Relaxed structures from a DFT study of Ni(iPr-amd)2 adsorbed on Ni/Si-terminated NiSi(010) (axes b < a < c)

They can include metastable forms and reference structures, such as a clean host or a free molecule. Learned potentials proposed many of the starting structures, and made any amorphous part.

A slab (C16H34N4Ni61Si60), relaxed in rev-vdW-DF2 with the first 48 atoms held:
175
Lattice="15.2252 0 0 -4.7476 11.3801 0 0 0 25" pbc="T T F"
Ni 6.304 1.151 6
Ni 13.917 1.151 6
Ni 0.941 2.584 6
Ni 8.554 2.584 6
Si 3.21 2.788 6
Si 10.822 2.788 6
Si -1.292 3.429 6
Si 6.32 3.429 6
Ni 2.184 4.944 6
Ni 9.797 4.944 6
Ni 4.434 6.378 6
Ni 12.046 6.378 6
Si -0.91 6.582 6
Si 6.702 6.582 6
Si 2.2 7.222 6
Si 9.813 7.222 6
Ni -1.936 8.738 6
Ni 5.677 8.738 6
Ni 0.314 10.171 6
Ni 7.926 10.171 6
Si 2.582 10.375 6
Si 10.195 10.375 6
Si -1.92 11.015 6
Si 5.693 11.015 6
Si 4.785 0.365 7.682
Si 12.397 0.365 7.682
Si 0.283 1.005 7.682
Si 7.895 1.005 7.682
Ni 2.552 1.209 7.682
Ni 10.164 1.209 7.682
Ni 4.801 2.643 7.682
Ni 12.414 2.643 7.682
Si 0.665 4.158 7.682
Si 8.277 4.158 7.682
Si 3.775 4.798 7.682
Si 11.388 4.798 7.682
Ni -1.569 5.003 7.682
Ni 6.044 5.003 7.682
Ni 0.681 6.436 7.682
Ni 8.294 6.436 7.682
Si 4.157 7.952 7.682
Si 11.77 7.952 7.682
Si -0.345 8.592 7.682
Si 7.268 8.592 7.682
Ni 1.924 8.796 7.682
Ni 9.537 8.796 7.682
Ni -3.439 10.229 7.682
Ni 4.174 10.229 7.682
Si 10.696 2.925 9.201
Si -1.174 3.306 9.218
Si -1.051 6.682 9.203
Si 2.332 7.105 9.195
Si 2.452 10.494 9.195
Si 5.819 10.899 9.201
Ni 13.976 1.038 9.415
Ni 6.221 1.212 9.373
Ni 0.994 2.496 9.394
Si 3.263 2.709 9.425
Ni 8.456 2.651 9.387
Si 6.244 3.492 9.423
Ni 2.24 4.849 9.358
Ni 9.714 5.016 9.373
Ni 4.504 6.298 9.398
Ni 11.927 6.424 9.401
Si 6.783 6.502 9.434
Ni 5.746 8.644 9.396
Ni -2.034 8.781 9.401
Ni 7.983 10.093 9.372
Ni 0.212 10.217 9.371
Si 10.25 10.274 9.444
Si -2.011 11.062 9.43
Si 9.71 7.316 9.494
Ni 10.178 1.207 10.616
Ni 0.671 6.436 10.615
Ni 1.933 8.779 10.632
Ni 4.151 10.251 10.632
Ni 12.38 2.661 10.651
Ni -1.577 4.978 10.663
Si 12.311 0.39 10.939
Si 7.937 0.933 10.908
Si 0.591 4.192 10.915
Si 4.062 7.998 10.908
Si -0.3 8.496 10.911
Si 11.377 4.73 10.985
Si 4.881 0.373 11.161
Si 0.234 1.009 11.239
Ni 2.543 1.149 11.24
Ni 4.728 2.659 11.243
Si 8.431 4.174 11.229
Si 3.735 4.854 11.188
Si 11.809 7.906 11.191
Si 7.296 8.742 11.222
Ni 6.074 4.931 11.255
Ni 8.256 6.485 11.251
Ni -3.533 10.216 11.277
Ni 9.59 8.683 11.49
Ni 13.579 1.398 12.526
Ni 8.859 2.238 12.538
Ni 1.834 5.214 12.543
Si 6.29 6.893 12.491
Ni 5.333 9.033 12.497
Ni 0.615 9.879 12.485
Si -1.594 10.668 12.525
Ni 6.542 0.834 12.632
Si 11.17 2.628 12.623
Ni 0.653 2.757 12.593
Si 6.638 3.057 12.566
Si -1.477 3.721 12.599
Ni 12.388 6.077 12.554
Si -0.537 6.373 12.582
Ni 4.097 6.572 12.606
Si 1.981 7.554 12.603
Ni -1.753 8.44 12.612
Si 2.944 10.176 12.626
Si 5.428 11.377 12.578
Si 2.869 3.055 12.68
Ni 7.597 10.431 12.71
Ni 10.026 4.668 12.769
Si 9.9 10.565 12.877
Si 10.214 6.942 13.054
H 7.671 6.616 14.195
Ni 11.945 7.717 14.385
N 9.556 5.851 14.473
H 7.883 9.692 14.471
H -0.012 9.003 14.681
N 10.29 10.421 14.656
H 7.489 4.084 14.769
H 2.409 0.836 14.88
C 8.202 6.13 15.045
H 7.139 11.263 15.014
C -3.63 10.532 15.168
H 13.967 0.769 15.34
H -1.241 5.061 15.256
N -2.856 9.478 15.252
C 7.861 10.477 15.271
H 0.774 1.277 15.375
H 6.291 5.22 15.43
C 10.508 5.476 15.444
C 1.576 0.547 15.546
H 9.655 3.514 15.544
C 7.354 4.931 15.459
N 11.529 6.264 15.624
H -0.782 7.681 15.557
C -0.459 8.727 15.648
C 9.261 11.059 15.552
H -1.207 10.695 15.83
H 8.945 8.001 15.859
C -1.587 9.679 16.026
H 7.462 9.933 16.14
H 13.092 3.866 16.213
C 10.246 4.186 16.179
C -1.674 4.864 16.247
C 8.306 7.161 16.165
H 11.18 3.677 16.436
H 7.304 7.541 16.416
H 0.336 8.78 16.409
H 7.58 4.586 16.479
H 1.937 0.651 16.578
C 12.577 5.978 16.638
H -2.055 6.899 16.641
H -0.851 4.834 16.98
C 9.576 10.85 17.037
H 9.69 4.362 17.113
H 8.736 6.715 17.077
H 9.713 9.779 17.255
H 15.213 0.012 17.379
C -1.923 9.568 17.521
H 8.724 11.214 17.63
H -2.296 8.564 17.765
H -2.695 10.287 17.825
C 12.033 5.848 18.067
H -1.02 9.754 18.122
H 11.6 4.863 18.28
H 11.268 6.616 18.262
H -2.366 6.006 18.775

A slab (C16H34N4Ni61Si60), relaxed in rev-vdW-DF2 with the first 48 atoms held:
175
Lattice="15.2252 0 0 -4.7476 11.3801 0 0 0 25" pbc="T T F"
Ni 6.304 1.151 6
Ni 13.917 1.151 6
Ni 0.941 2.584 6
Ni 8.554 2.584 6
Si 3.21 2.788 6
Si 10.822 2.788 6
Si -1.292 3.429 6
Si 6.32 3.429 6
Ni 2.184 4.944 6
Ni 9.797 4.944 6
Ni 4.434 6.378 6
Ni 12.046 6.378 6
Si -0.91 6.582 6
Si 6.702 6.582 6
Si 2.2 7.222 6
Si 9.813 7.222 6
Ni -1.936 8.738 6
Ni 5.677 8.738 6
Ni 0.314 10.171 6
Ni 7.926 10.171 6
Si 2.582 10.375 6
Si 10.195 10.375 6
Si -1.92 11.015 6
Si 5.693 11.015 6
Si 4.785 0.365 7.682
Si 12.397 0.365 7.682
Si 0.283 1.005 7.682
Si 7.895 1.005 7.682
Ni 2.552 1.209 7.682
Ni 10.164 1.209 7.682
Ni 4.801 2.643 7.682
Ni 12.414 2.643 7.682
Si 0.665 4.158 7.682
Si 8.277 4.158 7.682
Si 3.775 4.798 7.682
Si 11.388 4.798 7.682
Ni -1.569 5.003 7.682
Ni 6.044 5.003 7.682
Ni 0.681 6.436 7.682
Ni 8.294 6.436 7.682
Si 4.157 7.952 7.682
Si 11.77 7.952 7.682
Si -0.345 8.592 7.682
Si 7.268 8.592 7.682
Ni 1.924 8.796 7.682
Ni 9.537 8.796 7.682
Ni -3.439 10.229 7.682
Ni 4.174 10.229 7.682
Si 10.677 2.911 9.188
Si -1.151 3.288 9.195
Si -1.048 6.708 9.179
Si 2.335 7.062 9.193
Si 2.462 10.496 9.197
Si 5.828 10.903 9.2
Ni 6.223 1.194 9.386
Ni 0.997 2.489 9.419
Ni 8.443 2.636 9.377
Si 3.276 2.695 9.428
Si 6.214 3.476 9.436
Ni 2.229 4.803 9.414
Ni 9.69 5.008 9.373
Ni 4.49 6.272 9.408
Ni 11.931 6.444 9.367
Si 6.757 6.496 9.435
Si 9.721 7.296 9.439
Ni 5.737 8.648 9.359
Ni -2.025 8.791 9.386
Ni 8.004 10.103 9.397
Ni 0.222 10.215 9.38
Si -1.997 11.061 9.421
Ni 14.004 1.047 9.45
Si 10.295 10.318 9.45
Ni 10.168 1.2 10.646
Ni 12.374 2.678 10.619
Ni -1.579 4.99 10.565
Ni 0.646 6.41 10.602
Ni 1.952 8.762 10.58
Ni 4.17 10.243 10.631
Si 12.3 0.421 10.914
Si 7.938 0.922 10.916
Si 11.396 4.76 10.893
Si 4.091 7.993 10.903
Si -0.281 8.496 10.888
Si 0.516 4.134 11.035
Si 4.84 0.293 11.228
Ni 2.641 1.109 11.229
Ni 4.733 2.619 11.243
Si 8.331 4.148 11.195
Si 11.837 7.977 11.197
Si 7.233 8.654 11.19
Si 3.699 4.781 11.251
Ni 6.016 4.919 11.268
Ni 8.217 6.444 11.252
Ni 9.554 8.768 11.258
Ni -3.458 10.279 11.296
Si 0.403 1.468 11.466
Ni 13.555 1.483 12.49
Ni 8.817 2.278 12.532
Ni 1.801 5.24 12.537
Ni 12.348 6.083 12.499
Ni 5.327 9.007 12.54
Ni 0.647 9.787 12.5
Si 9.835 10.777 12.466
Ni 6.533 0.823 12.613
Si 11.104 2.61 12.576
Si 6.604 3.056 12.609
Si 13.422 3.877 12.555
Ni 10.005 4.685 12.615
Si -0.537 6.397 12.6
Ni 4.117 6.559 12.575
Si 6.335 6.846 12.647
Si 1.993 7.57 12.566
Ni -1.674 8.451 12.586
Si 2.955 10.161 12.603
Ni 7.635 10.371 12.598
Si 5.5 11.344 12.625
Si 2.57 2.931 12.657
Si 10.1 6.923 12.655
Si -1.633 10.734 12.829
Ni 0.257 3.163 13.178
H -3.682 9.316 14.217
H 4.833 4.314 14.306
N -1.719 11.169 14.61
Ni 2.101 2.688 14.753
H 6.144 0.527 14.937
H 12.87 2.053 14.939
C 4.005 0.658 15.135
H -0.047 1.012 15.177
N 3.746 1.939 15.229
N 0.26 3.05 15.157
H -1.338 9.124 15.172
C -3.456 9.521 15.273
C 4.635 4.258 15.387
H 13.248 4.406 15.401
H 0.762 7.333 15.423
H 0.619 10.381 15.39
C -2.005 9.961 15.478
C 5.338 0.085 15.558
H 3.631 4.669 15.578
H -4.146 10.3 15.633
H 5.755 2.456 15.685
H 2.491 7.075 15.733
C -0.361 1.85 15.822
H -1.223 5.949 15.831
H 11.581 8.594 15.835
C 13.336 1.809 15.906
C 4.739 2.827 15.899
C 0.134 4.273 15.892
H 5.384 4.886 15.896
C -1.244 4.874 16.066
H 13.026 0.785 16.165
C 1.513 7.216 16.219
N 1.219 4.78 16.355
H 5.594 0.303 16.605
H 12.936 2.485 16.675
H 1.548 8.148 16.806
C -1.804 10.23 16.973
H -1.596 4.769 17.107
C 1.189 6.025 17.125
C 0.242 1.651 17.216
H 1.342 1.663 17.178
H -0.756 10.346 17.268
H -2.362 11.124 17.285
C 4.472 2.782 17.409
H -2.205 9.373 17.534
H -0.088 0.689 17.638
H 3.466 3.177 17.615
H 0.192 6.193 17.578
H 4.534 1.762 17.813
H -0.077 2.449 17.905
H 5.205 3.409 17.938
H 3.222 5.795 17.857
C 2.205 5.91 18.262
H 1.988 5.038 18.896
H 2.182 6.812 18.892

A slab (C16H34N4Ni61Si60), relaxed in rev-vdW-DF2 with the first 48 atoms held:
175
Lattice="15.2252 0 0 -4.7476 11.3801 0 0 0 25" pbc="T T F"
Ni 6.304 1.151 6
Ni 13.917 1.151 6
Ni 0.941 2.584 6
Ni 8.554 2.584 6
Si 3.21 2.788 6
Si 10.822 2.788 6
Si -1.292 3.429 6
Si 6.32 3.429 6
Ni 2.184 4.944 6
Ni 9.797 4.944 6
Ni 4.434 6.378 6
Ni 12.046 6.378 6
Si -0.91 6.582 6
Si 6.702 6.582 6
Si 2.2 7.222 6
Si 9.813 7.222 6
Ni -1.936 8.738 6
Ni 5.677 8.738 6
Ni 0.314 10.171 6
Ni 7.926 10.171 6
Si 2.582 10.375 6
Si 10.195 10.375 6
Si -1.92 11.015 6
Si 5.693 11.015 6
Si 4.785 0.365 7.682
Si 12.397 0.365 7.682
Si 0.283 1.005 7.682
Si 7.895 1.005 7.682
Ni 2.552 1.209 7.682
Ni 10.164 1.209 7.682
Ni 4.801 2.643 7.682
Ni 12.414 2.643 7.682
Si 0.665 4.158 7.682
Si 8.277 4.158 7.682
Si 3.775 4.798 7.682
Si 11.388 4.798 7.682
Ni -1.569 5.003 7.682
Ni 6.044 5.003 7.682
Ni 0.681 6.436 7.682
Ni 8.294 6.436 7.682
Si 4.157 7.952 7.682
Si 11.77 7.952 7.682
Si -0.345 8.592 7.682
Si 7.268 8.592 7.682
Ni 1.924 8.796 7.682
Ni 9.537 8.796 7.682
Ni -3.439 10.229 7.682
Ni 4.174 10.229 7.682
Ni 6.314 1.139 9.334
Si 3.165 2.853 9.293
Si 6.356 3.412 9.316
Si 6.651 6.599 9.329
Si 9.831 7.163 9.305
Ni 5.641 8.745 9.347
Ni 7.886 10.177 9.343
Si 10.139 10.417 9.288
Si -1.867 10.94 9.269
Ni 13.884 1.187 9.37
Ni 0.9 2.619 9.396
Ni 8.58 2.573 9.357
Si 10.873 2.764 9.407
Si -1.319 3.484 9.443
Ni 9.824 4.904 9.384
Ni 2.148 4.958 9.352
Ni 12.064 6.342 9.369
Ni 4.382 6.381 9.415
Si -0.898 6.511 9.401
Si 2.174 7.228 9.372
Ni -1.919 8.678 9.367
Ni 0.334 10.132 9.359
Si 2.59 10.364 9.36
Si 5.672 11.019 9.358
Ni 2.557 1.189 10.819
Ni 4.789 2.654 10.903
Ni 9.52 8.786 10.871
Ni -3.444 10.232 10.877
Si 4.762 0.396 10.96
Si 0.31 0.938 10.956
Si 8.237 4.182 11.004
Ni 6.021 4.983 10.973
Ni 8.26 6.459 10.961
Si 11.719 7.978 10.971
Si 7.26 8.581 11.004
Si 12.387 0.374 11.058
Si 7.885 1.03 11.052
Ni 10.168 1.18 11.065
Si 3.708 4.731 11.08
Si 11.469 4.812 11.087
Ni 0.671 6.436 11.106
Si 4.144 8.003 11.076
Si -0.325 8.566 11.069
Ni 1.928 8.779 11.086
Ni 4.145 10.261 11.07
Ni 12.436 2.665 11.199
Si 0.783 4.182 11.17
Ni -1.463 4.952 11.313
Ni 13.994 0.987 12.524
Ni 0.992 2.413 12.514
Ni 9.734 4.996 12.491
Ni 4.419 6.328 12.482
Ni 12.028 6.458 12.54
Ni -2.019 8.798 12.483
Ni 7.967 10.1 12.535
Ni 0.222 10.219 12.522
Ni 6.187 1.194 12.554
Si 3.253 2.624 12.602
Ni 8.466 2.596 12.573
Si 10.667 2.886 12.62
Si 6.362 3.442 12.632
Si 6.674 6.62 12.634
Si 9.857 7.29 12.621
Ni 5.69 8.687 12.594
Si 10.258 10.276 12.629
Si 2.45 10.523 12.616
Si -1.904 11.094 12.583
Si 2.232 7.059 12.67
Si 5.812 10.937 12.696
Si -0.902 6.747 12.813
Si -1.135 3.243 12.876
Ni 2.283 4.729 12.892
H 12.139 5.338 14.241
H 4.642 4.557 14.509
N -0.043 6.738 14.506
C 1.481 6.981 14.476
H -2.091 8.898 14.634
N -1.328 3.49 14.776
N 2.007 5.599 14.774
H 11.905 2.79 14.908
H 1.545 9.081 14.928
H 14.822 0.398 15.008
Ni 0.335 4.754 14.959
H -2.875 7.367 15.078
H 3.073 8.262 15.15
H 2.242 0.969 15.153
H 13.167 0.969 15.248
C 11.873 4.908 15.225
H 10.777 4.815 15.255
C 1.99 8.149 15.309
C -0.54 2.482 15.444
H 3.61 3.414 15.37
C 12.523 3.557 15.423
C -2.116 8.088 15.39
C 4.111 4.385 15.458
H 3.751 6.453 15.54
C 14.198 1.078 15.611
C -0.716 7.525 15.64
C 3.157 5.544 15.738
N 0.567 3.008 15.843
H -0.107 8.427 15.77
H 12.184 5.611 16.005
C 2.028 0.955 16.232
H 4.87 4.322 16.253
H -2.456 8.556 16.33
H 1.313 0.146 16.434
H 1.804 8.089 16.392
H 14.248 0.739 16.656
C 1.541 2.322 16.72
H 2.413 2.982 16.73
H 2.967 0.71 16.753
C 12.527 3.263 16.93
H -1.277 5.847 16.922
C -0.666 6.758 16.961
H 12.706 2.213 17.185
C 2.746 5.583 17.22
H 0.355 6.46 17.218
H 11.536 3.528 17.327
H 13.273 3.883 17.45
H 1.954 4.856 17.439
H 2.386 6.572 17.526
H -1.05 7.397 17.773
H 3.616 5.347 17.851
C 1.001 2.279 18.154
H 0.141 1.601 18.25
H 0.689 3.279 18.491
H 1.791 1.919 18.83

A slab (C16H34N4Ni61Si60, net moment 1.1 μB), relaxed in rev-vdW-DF2 with the first 48 atoms held:
175
Lattice="15.2252 0 0 -4.7476 11.3801 0 0 0 25" pbc="T T F"
Ni 6.304 1.151 6
Ni 13.917 1.151 6
Ni 0.941 2.584 6
Ni 8.554 2.584 6
Si 3.21 2.788 6
Si 10.822 2.788 6
Si -1.292 3.429 6
Si 6.32 3.429 6
Ni 2.184 4.944 6
Ni 9.797 4.944 6
Ni 4.434 6.378 6
Ni 12.046 6.378 6
Si -0.91 6.582 6
Si 6.702 6.582 6
Si 2.2 7.222 6
Si 9.813 7.222 6
Ni -1.936 8.738 6
Ni 5.677 8.738 6
Ni 0.314 10.171 6
Ni 7.926 10.171 6
Si 2.582 10.375 6
Si 10.195 10.375 6
Si -1.92 11.015 6
Si 5.693 11.015 6
Si 4.785 0.365 7.682
Si 12.397 0.365 7.682
Si 0.283 1.005 7.682
Si 7.895 1.005 7.682
Ni 2.552 1.209 7.682
Ni 10.164 1.209 7.682
Ni 4.801 2.643 7.682
Ni 12.414 2.643 7.682
Si 0.665 4.158 7.682
Si 8.277 4.158 7.682
Si 3.775 4.798 7.682
Si 11.388 4.798 7.682
Ni -1.569 5.003 7.682
Ni 6.044 5.003 7.682
Ni 0.681 6.436 7.682
Ni 8.294 6.436 7.682
Si 4.157 7.952 7.682
Si 11.77 7.952 7.682
Si -0.345 8.592 7.682
Si 7.268 8.592 7.682
Ni 1.924 8.796 7.682
Ni 9.537 8.796 7.682
Ni -3.439 10.229 7.682
Ni 4.174 10.229 7.682
Si 10.677 2.909 9.198
Si -1.159 3.299 9.191
Si -1.06 6.72 9.178
Si 2.343 7.08 9.185
Si 2.441 10.503 9.186
Si 5.837 10.873 9.187
Ni 13.977 1.046 9.367
Ni 6.205 1.209 9.395
Ni 1.017 2.498 9.402
Ni 8.431 2.644 9.407
Ni 2.265 4.827 9.404
Ni 9.691 4.995 9.399
Ni 4.5 6.273 9.411
Ni 11.932 6.434 9.365
Si 6.772 6.476 9.438
Si 9.715 7.277 9.435
Ni 5.743 8.611 9.4
Ni -2.034 8.814 9.382
Ni 7.999 10.079 9.377
Ni 0.2 10.237 9.38
Si 10.273 10.287 9.441
Si 3.309 2.68 9.492
Si 6.204 3.489 9.466
Si -2.017 11.108 9.469
Ni 10.192 1.171 10.6
Ni 12.393 2.65 10.617
Ni -1.568 4.998 10.595
Ni 0.646 6.471 10.59
Ni 1.927 8.773 10.583
Ni 4.157 10.216 10.588
Si 12.325 0.392 10.911
Si 7.951 0.912 10.9
Si 0.567 4.224 10.871
Si 11.431 4.723 10.899
Si 4.054 7.957 10.944
Si -0.318 8.526 10.907
Si 4.87 0.365 11.22
Si 0.255 1.046 11.193
Si 8.298 4.103 11.248
Si 11.872 7.934 11.197
Si 7.264 8.705 11.211
Si 3.722 4.832 11.256
Ni 6.043 4.896 11.344
Ni 8.217 6.424 11.272
Ni 9.556 8.732 11.258
Ni -3.502 10.241 11.288
Ni 2.578 1.162 11.361
Ni 4.731 2.665 11.42
Ni 13.567 1.426 12.524
Ni 8.897 2.213 12.501
Ni 0.568 2.805 12.546
Ni 1.759 5.244 12.496
Ni 12.363 6.035 12.531
Si 6.259 6.874 12.524
Si 1.934 7.571 12.544
Ni 5.314 9.037 12.514
Ni 0.64 9.836 12.513
Si 10.219 0.002 12.622
Ni 6.577 0.848 12.624
Si 11.189 2.599 12.604
Si -1.57 3.775 12.569
Ni 10.024 4.646 12.594
Si -0.543 6.369 12.606
Si 10.144 6.888 12.608
Ni -1.685 8.416 12.644
Si 2.963 10.165 12.56
Ni 4.063 6.544 12.702
Ni 7.604 10.406 12.651
Si -1.593 10.65 12.662
Si 9.837 10.64 12.7
Si 2.799 3.096 12.827
Si 6.641 3.113 12.886
H 6.008 0.906 14.449
H 1.494 0.973 14.517
H 7.986 7.73 14.494
N 3.059 3.249 14.663
N 6.738 3.465 14.741
H 9.087 5.64 14.716
Ni 4.634 4.728 14.82
H 4.003 1.443 14.93
H 0.343 3.221 14.926
H 3.374 7.872 15.01
H 8.35 2.116 15.091
C 7.222 4.721 15.186
H 9.248 3.986 15.319
C 2.206 4.239 15.271
N 6.297 5.626 15.3
C 6.536 1.033 15.423
C 8.685 4.918 15.45
C 1.977 1.061 15.502
C 3.205 1.982 15.463
C 7.35 2.321 15.529
N 2.87 5.318 15.548
H 5.624 7.541 15.508
H 7.194 0.164 15.554
C 0.778 3.954 15.622
H 0.167 4.866 15.574
C 7.73 7.78 15.564
H 1.226 6.61 15.682
H 2.302 0.052 15.801
H 7.519 8.839 15.784
C 6.475 6.968 15.903
C 3.003 7.75 16.039
H 8.614 7.487 16.146
H 5.748 0.993 16.187
H 1.224 1.396 16.229
C 2.197 6.466 16.193
H 2.362 8.615 16.268
H 8.887 5.326 16.449
H 0.701 3.542 16.643
H 3.857 7.764 16.731
C 3.661 2.312 16.883
H 4.532 2.984 16.872
C 7.5 2.632 17.025
H 8.278 3.366 17.256
H 3.922 1.391 17.425
H 2.859 2.811 17.449
H 6.549 2.99 17.447
C 6.303 6.817 17.418
H 7.767 1.7 17.545
C 1.956 6.176 17.679
H 5.384 6.263 17.656
H 1.287 5.322 17.843
H 7.155 6.271 17.855
H 6.253 7.807 17.895
H 2.914 5.967 18.18
H 1.506 7.057 18.158

A slab (C16H34N4Ni61Si60), relaxed in rev-vdW-DF2 with the first 48 atoms held:
175
Lattice="15.2252 0 0 -4.7476 11.3801 0 0 0 25" pbc="T T F"
Ni 6.304 1.151 6
Ni 13.917 1.151 6
Ni 0.941 2.584 6
Ni 8.554 2.584 6
Si 3.21 2.788 6
Si 10.822 2.788 6
Si -1.292 3.429 6
Si 6.32 3.429 6
Ni 2.184 4.944 6
Ni 9.797 4.944 6
Ni 4.434 6.378 6
Ni 12.046 6.378 6
Si -0.91 6.582 6
Si 6.702 6.582 6
Si 2.2 7.222 6
Si 9.813 7.222 6
Ni -1.936 8.738 6
Ni 5.677 8.738 6
Ni 0.314 10.171 6
Ni 7.926 10.171 6
Si 2.582 10.375 6
Si 10.195 10.375 6
Si -1.92 11.015 6
Si 5.693 11.015 6
Si 4.785 0.365 7.682
Si 12.397 0.365 7.682
Si 0.283 1.005 7.682
Si 7.895 1.005 7.682
Ni 2.552 1.209 7.682
Ni 10.164 1.209 7.682
Ni 4.801 2.643 7.682
Ni 12.414 2.643 7.682
Si 0.665 4.158 7.682
Si 8.277 4.158 7.682
Si 3.775 4.798 7.682
Si 11.388 4.798 7.682
Ni -1.569 5.003 7.682
Ni 6.044 5.003 7.682
Ni 0.681 6.436 7.682
Ni 8.294 6.436 7.682
Si 4.157 7.952 7.682
Si 11.77 7.952 7.682
Si -0.345 8.592 7.682
Si 7.268 8.592 7.682
Ni 1.924 8.796 7.682
Ni 9.537 8.796 7.682
Ni -3.439 10.229 7.682
Ni 4.174 10.229 7.682
Si 10.686 2.912 9.194
Si -1.157 3.295 9.2
Si -1.047 6.699 9.198
Si 2.335 7.098 9.193
Si 2.444 10.502 9.191
Si 5.822 10.891 9.2
Ni 13.988 1.036 9.402
Ni 6.213 1.218 9.374
Ni 1.002 2.488 9.4
Ni 8.447 2.639 9.369
Si 3.272 2.699 9.436
Ni 2.244 4.84 9.364
Ni 9.703 5.006 9.389
Ni 4.504 6.292 9.398
Ni 11.936 6.431 9.379
Ni 5.745 8.631 9.393
Ni -2.036 8.784 9.416
Ni 7.99 10.08 9.404
Ni 0.207 10.225 9.377
Si -2.02 11.065 9.433
Si 6.23 3.512 9.461
Si 6.781 6.489 9.454
Si 9.713 7.298 9.469
Si 10.262 10.269 9.451
Ni 10.169 1.2 10.627
Ni 12.393 2.66 10.622
Ni -1.553 4.979 10.623
Ni 0.671 6.436 10.615
Ni 1.939 8.782 10.619
Ni 4.143 10.261 10.613
Si 12.305 0.408 10.895
Si 7.926 0.94 10.915
Si 0.595 4.188 10.915
Si 11.43 4.729 10.907
Si 4.071 8.005 10.895
Si -0.282 8.502 10.904
Si 4.902 0.361 11.196
Si 0.232 0.989 11.246
Si 8.347 4.143 11.197
Si 3.755 4.856 11.192
Si 11.777 7.887 11.216
Si 7.242 8.614 11.218
Ni 2.549 1.133 11.261
Ni 4.736 2.653 11.258
Ni 6.074 4.956 11.341
Ni 8.25 6.445 11.287
Ni -3.52 10.201 11.291
Ni 9.552 8.741 11.359
Ni 13.541 1.385 12.511
Ni 8.853 2.27 12.526
Ni 1.845 5.222 12.527
Ni 12.34 6.036 12.527
Ni 5.312 9.044 12.474
Ni 0.64 9.835 12.527
Si -1.579 10.624 12.521
Si 11.183 2.606 12.612
Ni 0.638 2.756 12.59
Si -1.509 3.73 12.574
Ni 10.032 4.653 12.605
Si -0.548 6.37 12.579
Ni 4.123 6.587 12.574
Si 1.988 7.565 12.608
Ni -1.718 8.409 12.571
Si 2.963 10.186 12.62
Ni 7.606 10.369 12.58
Si 5.49 11.378 12.613
Ni 6.555 0.845 12.653
Si 2.859 3.054 12.659
Si 6.613 3.084 12.662
Si 6.385 6.847 12.792
Si 10.068 6.921 12.816
Si 9.854 10.563 12.892
N 6.805 6.973 14.515
H 5.715 8.717 14.512
H 0.52 1.858 14.573
N 10.365 10.565 14.627
H 12.42 6.081 14.808
H 2.216 0.222 14.916
H 13.561 0.465 15.03
H 8.916 3.245 14.999
Ni 9.975 7.376 14.982
C -3.772 9.875 15.161
H 6.71 3.93 15.265
C 7.432 5.959 15.258
C 6.131 8.045 15.301
N 11.427 8.565 15.307
N 8.724 6.007 15.42
H -1.696 8.354 15.439
H 7.958 9.18 15.415
C 14.542 0.269 15.505
H 4.212 7.04 15.543
C 0.063 1.611 15.55
H -1.651 10.217 15.603
C -2.611 10.744 15.597
H 5.491 5.145 15.655
H -0.65 2.417 15.781
C 6.538 4.874 15.809
H 10.497 5.084 15.829
C -2.512 6.429 15.813
C 9.134 3.497 16.049
H -1.471 6.109 15.976
C -2.586 7.945 15.952
C 7.143 8.861 16.086
C 9.475 4.981 16.22
C 4.94 7.602 16.151
H 0.858 1.634 16.309
H 10.028 2.918 16.331
H 4.43 8.498 16.537
H 6.662 9.757 16.509
H 12.088 5.926 16.565
H -2.777 11.149 16.607
H 8.303 3.155 16.679
H 6.713 4.68 16.877
H 7.581 8.282 16.917
H 9.073 10.166 16.949
C 9.549 11.152 16.932
H 5.239 6.99 17.015
C -2.541 8.282 17.448
H 13.641 0.484 17.456
H 10.486 11.091 17.508
C 9.481 5.41 17.689
H -2.466 9.353 17.66
H 9.812 6.454 17.796
H -1.675 7.784 17.908
H 11.774 7.9 17.938
H 8.478 5.324 18.135
H 10.164 4.769 18.266
